DFT results

[DFT-r2SCAN] NaLi2AgSe2 (Ibam): ΔHf = -1.06 eV per atom
[DFT-r2SCAN] molybdenum trifluoride (Im-3, no. 204): ΔHf = -2.56 eV per atom
[DFT-r2SCAN] Co3Re2Si (P63/mmc, no. 194): ΔHf = -0.18 eV per atom
[DFT-r2SCAN] GaGeSc3 (Cmmm, no. 65): ΔHf = -0.72 eV per atom
[DFT-r2SCAN] AuCd4 (Im-3m, no. 229): ΔHf = -0.03 eV per atom
[r²SCAN+rVV10] Fe2HgSe4 (I-42m, no. 121): ΔHf = -0.28 eV per atom
[DFT-r2SCAN] CsFeH3 (Pm-3m, no. 221): ΔHf = 0.22 eV per atom
[DFT-r2SCAN] CoNiO5SrY (P4mm, no. 99): ΔHf = -2.34 eV per atom